* CH4 adsorbate on a hydroxylated α-Al2O3(0001) surface with a bridging OH coverage of 15.3 per nm², coverage 0.73 per nm², intact: ωB97M-V//r2SCAN+rVV10 (remark: not checked against measurements) E_ads (negative for stable adsorption) -0.18 eV
* MoOCl3* on B-precovered Mo(110), 23.2 B nm⁻², 1.12 nm² cell: rev-vdW-DF2 (remark: this method missed its lab check on clean surfaces) adsorption energy (negative values indicate binding) -3.41 eV
* GaI3 on α-cristobalite SiO2(101) with 4.9 single silanols per nm², coverage 0.61 per nm², intact: HSE06-D3//r2SCAN+rVV10 (remark: the same calculation in r2SCAN+rVV10 missed its lab check; counts from the monomer, though the vapour can be largely dimers) E_ads (negative for stable adsorption) -1.34 eV
* N2O adsorbed on Si(110), with one H on each top Si atom, coverage 0.80 per nm², intact: RPBE-D3//r2SCAN+rVV10 (remark: not checked against measurements; at best metastable, as a reacted form is lower in r2SCAN+rVV10) E_ads (negative for stable adsorption) -0.14 eV
* acetic acid adsorbed on bare monoclinic HfO2(-111), coverage 0.76 per nm², intact: RPA@PBEsol//r2SCAN+rVV10 (remark: not checked against measurements; at best metastable, as a reacted form is lower in r2SCAN+rVV10) E_ads (negative for stable adsorption) -1.52 eV
* Br2 adsorbed on a β-Si3N4(0001) surface terminated with 6.0 NH2 nm⁻² and 6.0 NH nm⁻², coverage 0.67 per nm², intact: RPBE-D3//r2SCAN+rVV10 (remark: not checked against measurements) E_ads (negative for stable adsorption) -0.88 eV
* adsorbed CO on Ru(0001): rev-vdW-DF2 (remark: this method missed its lab check) adsorption energy (negative values indicate binding) -2.03 eV, formation energy referenced to gas-phase CH4, H2O and H2 0.72 eV